Calculated properties

When Cs2HfS3 (Cmcm) (temperature: 50) is calculated with Boltzmann equation in r²SCAN+rVV10, the average κ_L at 50 K (BTE, r2SCAN) is 3.48 W m⁻¹ K⁻¹, the minimum over directions of the lattice thermal conductivity κ_l at 50 K from r2SCAN Boltzmann transport is 2.82 W m⁻¹ K⁻¹, the max-to-min anisotropy ratio of the phonon thermal conductivity at 50 K from r²SCAN BTE calculations is 1.52, the mean fractional phonon linewidth at T = 50 K from r²SCAN Boltzmann transport calculations is 0.75 % and the proportion of κ_L due to wave-like phonon tunnelling at 50 K (Boltzmann equation, r2SCAN) is 0.95 %.